First-principles data

Calculations on gaseous CoCp(CO)(N2) (name: carbonyl(cyclopentadienyl)(dinitrogen)cobalt) with PBE0-D3(BJ)//ωB97X-D3(BJ) (remark: a ground state's spin is unsure) yield a S–T gap E$_{triplet}$ − E$_{singlet}$ (without ZPVE) of 0.25 eV.
With r²SCAN-D4//ωB97X-D3(BJ), we obtain for gaseous Rh(hfac)(CO) (name: carbonyl(hexafluoroacetylacetonato)rhodium) a S–T gap E$_{triplet}$ − E$_{singlet}$ (without ZPVE) of 0.38 eV.
With r²SCAN-D4//ωB97X-D3(BJ), we obtain for gaseous RhI3 (name: rhodium triiodide) (remark: a ground state's spin is unsure) a S–T gap E$_{triplet}$ − E$_{singlet}$ (without ZPVE) of -0.04 eV.
With r²SCAN-D4//ωB97X-D3(BJ), we obtain for gaseous HfBr2 (name: hafnium dibromide) a S–T gap E$_{triplet}$ − E$_{singlet}$ (without ZPVE) of 0.17 eV.